DFT results

[r2SCAN meta-GGA] CaCu2SiS4 (I-42m) (remark: signs depend on the cell's orientation): electrons' part of the Pockels coefficient (r41) = 0.57 pm/V, electrons' part of the Pockels coefficient (r63) = 0.53 pm/V
[r2SCAN and r2SCAN+rVV10] In2Se5 (Cc) (remark: signs depend on the cell's orientation): electrons' part of the Pockels coefficient (r11) = 5.61 pm/V, electrons' part of the Pockels coefficient (r31) = -0.50 pm/V, electrons' part of the Pockels coefficient (r53) = -0.47 pm/V, electrons' part of the Pockels coefficient (r23) = -0.12 pm/V, electrons' part of the Pockels coefficient (r21) = -0.10 pm/V, electrons' part of the Pockels coefficient (r62) = -0.09 pm/V
[r2SCAN meta-GGA] FeAsP (#31) (remark: signs depend on the cell's orientation): electrons' part of the Pockels coefficient (r23) = -0.39 pm/V, electrons' part of the Pockels coefficient (r33) = -0.23 pm/V, electrons' part of the Pockels coefficient (r13) = -0.40 pm/V, electrons' part of the Pockels coefficient (r42) = -0.36 pm/V, electrons' part of the Pockels coefficient (r51) = -0.34 pm/V
[r2SCAN meta-GGA] Ba3GeO5 (#215) (remark: signs depend on the cell's orientation): electrons' part of the Pockels coefficient (r41) = -2.06 pm/V
[r2SCAN meta-GGA] InGaN2 (Pmc21) (remark: signs depend on the cell's orientation): electrons' part of the Pockels coefficient (r13) = 0.99 pm/V, electrons' part of the Pockels coefficient (r51) = 0.97 pm/V, electrons' part of the Pockels coefficient (r33) = 0.16 pm/V, electrons' part of the Pockels coefficient (r23) = -0.08 pm/V, electrons' part of the Pockels coefficient (r42) = -0.08 pm/V
[r2SCAN meta-GGA] BaGaON (#29) (remark: signs depend on the cell's orientation): electrons' part of the Pockels coefficient (r33) = 1.43 pm/V, electrons' part of the Pockels coefficient (r42) = -0.49 pm/V, electrons' part of the Pockels coefficient (r13) = -0.52 pm/V, electrons' part of the Pockels coefficient (r23) = -0.48 pm/V, electrons' part of the Pockels coefficient (r51) = -0.50 pm/V
[r2SCAN meta-GGA] CaSc2ZrO6 (#146) (remark: signs depend on the cell's orientation): electrons' part of the Pockels coefficient (r33) = 0.52 pm/V, electrons' part of the Pockels coefficient (r11) = -0.49 pm/V, electrons' part of the Pockels coefficient (r51) = -0.24 pm/V, electrons' part of the Pockels coefficient (r22) = -0.14 pm/V, electrons' part of the Pockels coefficient (r13) = -0.22 pm/V, electrons' part of the Pockels coefficient (r41) = 0.00 pm/V
[r2SCAN meta-GGA] CaYAl3O7 (#4) (remark: signs depend on the cell's orientation): electrons' part of the Pockels coefficient (r63) = -0.12 pm/V, electrons' part of the Pockels coefficient (r32) = 0.01 pm/V, electrons' part of the Pockels coefficient (r52) = -0.12 pm/V, electrons' part of the Pockels coefficient (r22) = -0.12 pm/V, electrons' part of the Pockels coefficient (r41) = -0.12 pm/V, electrons' part of the Pockels coefficient (r43) = 0.01 pm/V
[r2SCAN meta-GGA] TaSb3O8 (#7) (remark: signs depend on the cell's orientation): electrons' part of the Pockels coefficient (r23) = -0.38 pm/V, electrons' part of the Pockels coefficient (r13) = -0.04 pm/V, electrons' part of the Pockels coefficient (r53) = 0.27 pm/V, electrons' part of the Pockels coefficient (r42) = -0.39 pm/V, electrons' part of the Pockels coefficient (r51) = -0.03 pm/V, electrons' part of the Pockels coefficient (r62) = 0.12 pm/V
[r2SCAN meta-GGA] Mg3B7O13F (#161) (remark: signs depend on the cell's orientation): electrons' part of the Pockels coefficient (r33) = 0.53 pm/V, electrons' part of the Pockels coefficient (r51) = -0.18 pm/V, electrons' part of the Pockels coefficient (r22) = 0.19 pm/V, electrons' part of the Pockels coefficient (r13) = -0.18 pm/V
[r2SCAN meta-GGA] Ca2MgP2 (Cmc21) (remark: signs depend on the cell's orientation): electrons' part of the Pockels coefficient (r23) = 0.64 pm/V, electrons' part of the Pockels coefficient (r42) = 0.64 pm/V, electrons' part of the Pockels coefficient (r13) = -0.20 pm/V, electrons' part of the Pockels coefficient (r33) = 0.14 pm/V, electrons' part of the Pockels coefficient (r51) = -0.21 pm/V
[r2SCAN meta-GGA] Pb3GeO5 (#4) (remark: signs depend on the cell's orientation): electrons' part of the Pockels coefficient (r61) = -0.01 pm/V, electrons' part of the Pockels coefficient (r63) = -0.16 pm/V, electrons' part of the Pockels coefficient (r32) = -0.07 pm/V, electrons' part of the Pockels coefficient (r43) = -0.07 pm/V, electrons' part of the Pockels coefficient (r22) = 0.42 pm/V, electrons' part of the Pockels coefficient (r52) = -0.17 pm/V
[r2SCAN meta-GGA] InAl2F9 (P321) (remark: signs depend on the cell's orientation): electrons' part of the Pockels coefficient (r41) = 0.00 pm/V, electrons' part of the Pockels coefficient (r11) = -0.21 pm/V
[r2SCAN meta-GGA] kesterite Cu2ZnGeS4 (#82) (remark: signs depend on the cell's orientation): electrons' part of the Pockels coefficient (r41) = 2.16 pm/V, electrons' part of the Pockels coefficient (r63) = 2.15 pm/V, electrons' part of the Pockels coefficient (r51) = 1.44 pm/V, electrons' part of the Pockels coefficient (r13) = 1.43 pm/V
[r2SCAN and r2SCAN+rVV10] AuBrF6 (#4) (remark: signs depend on the cell's orientation): electrons' part of the Pockels coefficient (r12) = 1.64 pm/V, electrons' part of the Pockels coefficient (r32) = 1.16 pm/V, electrons' part of the Pockels coefficient (r43) = 0.82 pm/V, electrons' part of the Pockels coefficient (r63) = -0.69 pm/V, electrons' part of the Pockels coefficient (r61) = 1.07 pm/V, electrons' part of the Pockels coefficient (r22) = 1.03 pm/V
[r2SCAN and r2SCAN+rVV10] GeO (#29) (remark: signs depend on the cell's orientation): electrons' part of the Pockels coefficient (r23) = -0.27 pm/V, electrons' part of the Pockels coefficient (r33) = -1.08 pm/V, electrons' part of the Pockels coefficient (r42) = -0.26 pm/V, electrons' part of the Pockels coefficient (r13) = 0.12 pm/V, electrons' part of the Pockels coefficient (r51) = 0.11 pm/V
[r2SCAN meta-GGA] CaTi2O2(PO4)2 (Fdd2) (remark: signs depend on the cell's orientation): electrons' part of the Pockels coefficient (r33) = -2.64 pm/V, electrons' part of the Pockels coefficient (r51) = -2.22 pm/V, electrons' part of the Pockels coefficient (r13) = -2.04 pm/V, electrons' part of the Pockels coefficient (r23) = -0.52 pm/V, electrons' part of the Pockels coefficient (r42) = -0.46 pm/V
[r2SCAN meta-GGA] AgAlSeS (#9) (remark: signs depend on the cell's orientation): electrons' part of the Pockels coefficient (r51) = 0.86 pm/V, electrons' part of the Pockels coefficient (r42) = -0.82 pm/V, electrons' part of the Pockels coefficient (r13) = 0.80 pm/V, electrons' part of the Pockels coefficient (r23) = -0.77 pm/V, electrons' part of the Pockels coefficient (r53) = 0.38 pm/V, electrons' part of the Pockels coefficient (r31) = 0.39 pm/V
[r2SCAN meta-GGA] half-Heusler HoNiSb (remark: signs depend on the cell's orientation): electrons' part of the Pockels coefficient (r41) = 2.91 pm/V
[r2SCAN meta-GGA] CaIn2ZrO6 (#146) (remark: signs depend on the cell's orientation): electrons' part of the Pockels coefficient (r33) = 0.07 pm/V, electrons' part of the Pockels coefficient (r11) = -0.44 pm/V, electrons' part of the Pockels coefficient (r13) = -0.04 pm/V, electrons' part of the Pockels coefficient (r51) = -0.04 pm/V, electrons' part of the Pockels coefficient (r41) = 0.00 pm/V, electrons' part of the Pockels coefficient (r22) = -0.25 pm/V
[r2SCAN meta-GGA] huntite-type YGa3(BO3)4 (remark: signs depend on the cell's orientation): electrons' part of the Pockels coefficient (r11) = -0.70 pm/V, electrons' part of the Pockels coefficient (r41) = 0.00 pm/V
[r2SCAN meta-GGA] Li2Ga2GeS6 (Fdd2) (remark: signs depend on the cell's orientation): electrons' part of the Pockels coefficient (r51) = -1.77 pm/V, electrons' part of the Pockels coefficient (r33) = 0.44 pm/V, electrons' part of the Pockels coefficient (r13) = -1.67 pm/V, electrons' part of the Pockels coefficient (r23) = 0.67 pm/V, electrons' part of the Pockels coefficient (r42) = 0.71 pm/V
[r2SCAN meta-GGA] AgPtPS2 (#36) (remark: signs depend on the cell's orientation): electrons' part of the Pockels coefficient (r42) = -3.24 pm/V, electrons' part of the Pockels coefficient (r23) = -3.57 pm/V, electrons' part of the Pockels coefficient (r33) = 1.08 pm/V, electrons' part of the Pockels coefficient (r51) = 0.13 pm/V, electrons' part of the Pockels coefficient (r13) = 0.12 pm/V
[r2SCAN and r2SCAN+rVV10] ZnCl2 (Pna21) (remark: signs depend on the cell's orientation): electrons' part of the Pockels coefficient (r33) = -0.67 pm/V, electrons' part of the Pockels coefficient (r23) = 0.34 pm/V, electrons' part of the Pockels coefficient (r51) = 0.38 pm/V, electrons' part of the Pockels coefficient (r13) = 0.38 pm/V, electrons' part of the Pockels coefficient (r42) = 0.33 pm/V
[r2SCAN meta-GGA] CsNa2Be6(BO3)5 (#5) (remark: signs depend on the cell's orientation): electrons' part of the Pockels coefficient (r22) = -0.44 pm/V, electrons' part of the Pockels coefficient (r43) = 0.31 pm/V, electrons' part of the Pockels coefficient (r32) = 0.29 pm/V, electrons' part of the Pockels coefficient (r61) = -0.01 pm/V, electrons' part of the Pockels coefficient (r63) = 0.14 pm/V, electrons' part of the Pockels coefficient (r52) = 0.13 pm/V
[r2SCAN and r2SCAN+rVV10] CaAg2SiSe4 (#23) (remark: signs depend on the cell's orientation): electrons' part of the Pockels coefficient (r63) = 0.35 pm/V, electrons' part of the Pockels coefficient (r41) = 0.37 pm/V, electrons' part of the Pockels coefficient (r52) = 0.29 pm/V
[r2SCAN meta-GGA] MgCdO2 (Cm) (remark: signs depend on the cell's orientation): electrons' part of the Pockels coefficient (r42) = 2.79 pm/V, electrons' part of the Pockels coefficient (r23) = 2.77 pm/V, electrons' part of the Pockels coefficient (r11) = -2.29 pm/V, electrons' part of the Pockels coefficient (r31) = 1.06 pm/V, electrons' part of the Pockels coefficient (r53) = 1.07 pm/V, electrons' part of the Pockels coefficient (r21) = 0.78 pm/V
[r2SCAN meta-GGA] CuGaSiSe4 (I-4) (remark: signs depend on the cell's orientation): electrons' part of the Pockels coefficient (r41) = -2.29 pm/V, electrons' part of the Pockels coefficient (r63) = -2.34 pm/V, electrons' part of the Pockels coefficient (r51) = -2.23 pm/V, electrons' part of the Pockels coefficient (r13) = -2.28 pm/V
[r2SCAN meta-GGA] sodalite-type Ca4Al6O13 (remark: signs depend on the cell's orientation): electrons' part of the Pockels coefficient (r41) = 0.15 pm/V
[r2SCAN meta-GGA] NaLa(CO3)2 (#26) (remark: signs depend on the cell's orientation): electrons' part of the Pockels coefficient (r42) = 1.09 pm/V, electrons' part of the Pockels coefficient (r23) = 0.96 pm/V, electrons' part of the Pockels coefficient (r51) = -0.76 pm/V, electrons' part of the Pockels coefficient (r13) = -0.65 pm/V, electrons' part of the Pockels coefficient (r33) = -0.10 pm/V
[r2SCAN meta-GGA] BaMg3TiN4 (#8) (remark: signs depend on the cell's orientation): electrons' part of the Pockels coefficient (r42) = -1.87 pm/V, electrons' part of the Pockels coefficient (r23) = -1.86 pm/V, electrons' part of the Pockels coefficient (r31) = -1.98 pm/V, electrons' part of the Pockels coefficient (r53) = -1.85 pm/V, electrons' part of the Pockels coefficient (r33) = -0.84 pm/V, electrons' part of the Pockels coefficient (r62) = 0.29 pm/V
[r2SCAN meta-GGA] RbLiCrO4 (#159) (remark: signs depend on the cell's orientation): electrons' part of the Pockels coefficient (r33) = -1.48 pm/V, electrons' part of the Pockels coefficient (r51) = 0.52 pm/V, electrons' part of the Pockels coefficient (r11) = -0.61 pm/V, electrons' part of the Pockels coefficient (r13) = 0.53 pm/V